compound; symmetry; case; theory; remark; result; measured
TaN; P6_3mc; -; r2SCAN+rVV10; -; E_form -0.98 eV atom⁻¹; TaN (hexagonal): formation enthalpy = -251 kJ/mol (298 K)
L12 MnPd3; Pm-3m; -; PBEsol; -; bulk modulus B0 180 GPa; -
tetragonal PbTiO3; P4mm; -3% biaxial strain in the (001) plane; PBEsol; -; "strain energy per atom 6.210 meV per atom; average in-plane stress (σxx + σyy)/2 (tensile > 0) -3.019 GPa"; -
TiBiAl2O6; R32; -; r2SCAN; -; cell volume per atom 10.1 Å³/atom; -
ordered Ba0.5Ca0.5CrO3; P4/mmm; biaxially strained by -3% in the (001) plane; r2SCAN; not the ground state; "density of electronic states g(E) within roughly 0.2 eV on either side of the Fermi level 0.520 states/eV per atom; DOS spin polarization near EF 100 %"; -
Mg3SSe2; P3m1; -; PBE; -; static dielectric constant ε0 7.1; -
CeIrAs; P6_3/mmc; -; PET-OMat-S (machine-learned potential); -; bulk modulus B0 125 GPa; -
GaAl3PAs3; Cm; +0.8% uniaxial strain along [010]; WC; -; "directional harmonic mean hole mass ⟨1/mh*⟩⁻¹ 0.221 m_e; strain energy per atom 0.485 meV per atom; tension-positive uniaxial stress 0.875 GPa"; -
MgSn3O4; Cm; uniaxially strained by +2.4% along [001]; PBE+D3(BJ); -; cell volume per atom 16.2 Å³/atom; -
ordered MoS0.5Se0.5Te; P3m1; biaxially strained by -1% in the (0001) plane; r2SCAN+rVV10; -; lattice strain Δd/d0 of the (0001) planes 0.478 %; -
Sr3MgCoO6; R-3c; ↑↓↑↓ spin stacking of (0001) planes; PBE+U; doubtful: it includes the strain energy of another functional's geometry; relative energy (reference: run with ferromagnetic initial moments) -47.26 meV per Co atom; -
MoSiC2; P3m1; -; PET-MAD-S 1.6 (machine-learned potential); -; "Hill-averaged shear modulus GH 84.70 GPa; isotropic Young's modulus in the Voigt–Reuss–Hill (VRH) scheme 224.4 GPa; elastic stiffness constant C11 342.4 GPa; elastic stiffness constant C12 122.8 GPa; elastic stiffness constant C13 135.8 GPa; elastic stiffness constant C33 471.8 GPa"; -
ordered Ge1.5Si1.5N4; Imm2; biaxially strained by -1% in the (001) plane; PBEsol; -; cell volume per atom 9.2 Å³/atom; -
wurtzite BN; -; (0001) in-plane biaxial strain of +1.5%, no out-of-plane cell relaxation; PBEsol; -; "strain energy per atom 8.581 meV per atom; average in-plane stress (σxx + σyy)/2 (tensile > 0) 15.22 GPa"; -
TiRu3O8; P2/m; (001) in-plane biaxial strain of -3%, no out-of-plane cell relaxation; SevenNet-l3i5 (machine-learned potential); -; "strain energy per atom 32.70 meV per atom; average in-plane stress (σxx + σyy)/2 (tensile > 0) -16.16 GPa"; -
LaYCu2Sb4; P4mm; -; LDA; doubtful: it includes the strain energy of another functional's geometry; E_form -0.69 eV atom⁻¹; -